Calculated properties

formula & space group & system & theory & remark & result \\
\hline
V2CGe & R3m & (11-20) surface, 8.8 Å film & HSE12s & - & WF 3.94 eV \\
Sn2Sr5BaTe8 & No. 38 & - & r2SCAN & - & harmonic average of the effective mass of holes over crystal directions 0.559 m₀; Ba3SnTe4–Sr3SnTe4 mixing energy (Pmm2 endmembers as reference) 7.184 meV atom⁻¹ \\
Pd2Pt2SiGe & No. 99 & - & MVS & - & electronic density of states near the Fermi level (within about 0.4 eV) 0.196 states/eV per atom \\
NiCrGe & No. 63 & V_{Ni}^{0}, 24-atom cell & LDA & - & electronic density of states near the Fermi level (within about 0.4 eV) 0.662 states/eV per atom; net spin magnetisation per cell 0.000 μB; max. atomic spin moment m_s 2.712 μB \\
Sr3Pd & Cmcm & neutral Pd vacancy, 24-atom cell, Pd-rich & SevenNet-0 (machine-learned potential) & - & formation energy 1.46 eV \\
In8CoCa2 & No. 123 & V_{In}^{0} (site 1 of 3), 33-atom cell & LDA & - & electronic density of states near the Fermi level (within about 0.4 eV) 0.546 states/eV per atom \\
(110)-oriented AlWNbTi surface & No. 216 & 9.0 Å film & r2SCAN & - & WF 4.57 eV \\
NbVRu2 & P4/mmm & (110) surface, 6.2 Å film & PBEsol & - & surface energy σ 2.90 J m-2 \\
Ag6MoCrS8 & No. 38 & - & PBEsol+DMFT & - & maximum dynamically screened moment of a d shell in the paramagnetic state 1.893 μB; largest instantaneous d-shell moment m_inst 2.481 μB \\
Ca2CdSb2 & Pnma & (110) surface, 7.7 Å film & PBEsol & - & calculated band-gap energy 0.29 eV \\
ZnCaAs & No. 12 & - & PBEsol & - & atomic volume 22.0 Å^3/atom \\
TiZr3N4 & No. 65 & - & PBEsol & - & electronic density of states near the Fermi level (within about 0.4 eV) 0.361 states/eV per atom \\
InSc2Lu2N5 & No. 5 & - & MACE-MPA-0 (machine-learned potential) & - & enthalpy of formation -1.52 eV/atom \\
(101)-oriented In4AuNi surface & No. 123 & 14.6 Å film & HSE12 & - & WF 4.07 eV \\
disilicon dinitride oxide & No. 36 & H_{O}, 1 in 12 & MS1 & - & net spin magnetisation per cell 1 μB; max. atomic spin moment m_s 0.195 μB \\
(100)-oriented SnNi5 surface & No. 65 & 7.3 Å film & BEEF-vdW & - & electronic density of states near the Fermi level (within about 0.2 eV) 1.394 states/eV per atom; spin polarization near the Fermi level -38.18 %; max. atomic spin moment m_s 0.264 μB \\
(11-20)-oriented AlInAsSb surface & No. 156 & 6.5 Å film & WC & - & CBM depth below vacuum 4.29 eV \\
YSr4Se5 & No. 87 & S_{Se} (next to 4 Sr and 2 Y), 1 in 15 & HSE06 & - & electronic density of states near the Fermi level (within about 0.4 eV) 0.236 states/eV per atom \\
Au2YSi2 & No. 139 & As_{Si}, 1 in 10 & LDA & - & electronic density of states near the Fermi level (within about 0.4 eV) 0.260 states/eV per atom \\
SnPt6Nb & No. 123 & - & HSEsol & - & electronic density of states near the Fermi level (within about 0.4 eV) 0.438 states/eV per atom \\
Al7NAs6 & R3 & Mg substituting for Al (site 1 of 3), 1 in 21 & r2SCAN & doubtful & net spin magnetisation per cell 0.950 μB \\
AgBa2O4 & No. 139 & - & PBEsol & - & lowest ω_opt(Γ) (< 0 if imaginary) 87.49 cm^-1 \\
(100)-oriented calcium hafnium sulfide surface & No. 62 & 10.4 Å film & HSEsol & - & calculated direct gap E_g,dir 2.646 eV \\
YCa2SrSe4 & No. 10 & Sr_{Ca}^{0} (site 2 of 2), 32-atom cell & PBEsol & - & electronic density of states near the Fermi level (within about 0.4 eV) 0.262 states/eV per atom \\